Computed values

| formula | space group | case | theory | result |
|---|---|---|---|---|
| ScGaAlN3 | I4mm | under -2% of biaxial strain in the (001) plane | GGA-PBEsol | lattice constant a 2.987 Å; lattice constant c 12.85 Å |
| Ni2Si | Fm-3m | - | r²SCAN | density of states within about 0.2 eV of the Fermi level 0.685 states/eV per atom; mean Fermi velocity 4.355 10⁵ m/s |
| Ga5P2As3 | Imm2 | (100) surface, 3.9 Å film | MACE-MPA-0 (machine-learned potential) | surface energy 0.58 J/m2 |
| H2MnO2 | C2/m | neutral O vacancy, 30-atom cell | rev-vdW-DF2 | mean outward shift of the defect site's first shell of neighbours -1.085 Å; largest shift of a host atom 1.085 Å |